Calculations on a complex of a substitutional scandium impurity at the silicon site and a substitutional vanadium impurity at the silicon site in 4H-SiC (both defects at cubic (k) sites of the Si sublattice, net magnetic moment 1 μB at q = +1 and 0 μB at q = 0, not the lowest-energy form but a metastable one at q = 0) with HISS (remark: such values missed their lab check) yield an emission FWHM at 0 K for electron capture in charge state +1 of 0.44 eV.
With HSE06, we obtain for a complex of a substitutional barium impurity at the hafnium site and a substitutional fluorine impurity at the oxygen site in monoclinic HfO₂ (3-coordinate O site, mean O–Hf bond length 2.08 Å, spin-only moments 1 μB (charge -2) and 0 μB (charge -3)) (remark: it has rearranged away from the named sites; one charge is never the lowest (negative U); the host also self-traps holes; such values missed their lab check) a spectral width of the emission at T = 0 K (h⁺ capture, initial q = -3) of 0.49 eV.
Calculations on interstitial Pt in alpha-Al2O3 (R-3c) (net spin 0 μB at charge +2 and 1 μB at charge +1) with HISS (remark: such values missed their lab check) yield an emission FWHM at 0 K for electron capture in charge state +2 of 0.59 eV and a spectral width of the emission at T = 0 K (h⁺ capture, initial q = +1) of 0.62 eV.
With HISS, we obtain for a complex of a substitutional nitrogen impurity and a nickel interstitial defect in Si (total magnetic moment 0 μB for q = +1 and 1 μB for q = 0, metastable configuration at q = 0) (remark: a lower electronic state was found; such values missed their lab check) an emission FWHM at 0 K for electron capture in charge state +1 of 0.14 eV.